Simulation summary

formula; space group; case; functional; remark; result
breakdown of CF3C(O)CC(CF3)O already adsorbed on rhodium (111) into CC(CF3)O* and CF3CO*; -; -; rev-vdW-DF2; this method missed its lab check; activation energy (E_a) relative to the adsorbed reactant state 0.64 eV
Sc-doped rocksalt AlN with 41.7% of the cation sites substituted; -; unstressed, disorder represented by a single Al28Sc20N48 quasirandom cell; DFT-PBEsol; -; unit-cell edge length a 4.249 Å
amorphous InGaZnO4; -; "O atom (bonded to 2 In and 1 Zn; 3.94 Å from the defect) at an O vacancy (charge +2; the missing O was bonded to 2 In and 1 Zn; nearest metals In at 1.9 Å, In at 2.3 Å, Zn at 2.4 Å, Ga at 3.4 Å and Ga at 3.5 Å)"; DFT (r2SCAN); "such values missed their lab check; a learned potential made the glass; includes a lasting rearrangement of the glass"; "¹⁷O C_Q 3.82 MHz; electric field gradient asymmetry parameter 0.56"
Ir; Fm-3m; free-standing 0.77 nm thick (100) film, 4 atomic layers, with 6.7 Cl atoms/nm² adsorbed in an ordered layer on the top face; DFT (r2SCAN); -; DOS(E_F) normalised by the number of atoms in the conductor 1.31 states/(eV atom)